Computed values

* In-site As near the HfO2/InAs(001) interface with indium-terminated InAs, 6.7 Å into the InAs from interface 2, the lower cation-terminated (001) face of InAs against HfO2, at a site bonded to 4 As: HISS (remark: one site in one model; shallow levels aren't counted) stable charge state at the VBM of InAs 2 e, lowest-energy charge state with the Fermi level at the InAs CBM 1 e